Calculated properties

Calculations on C26H17F2NO4 (P-1) with DD-r2SCANH yield a theoretical band gap of 5.2 eV.
Calculations on C10H4F2O2S (Pnma) with PBEsol+D3(BJ) yield a theoretical band gap of 3.4 eV.